Computed values

We ran r2SCAN with HSE06 band edges on Ga2Al2As2O9 (space group #55) and found that its p-type doping limit above the VBM is 1.32 eV. We ran r2SCAN+rVV10 with HSE06 band edges on BaAgScSe3 (space group #11) and found that its p-type doping limit above the VBM is -0.38 eV and its depth of the n-type pinning level below E_C is 0.42 eV.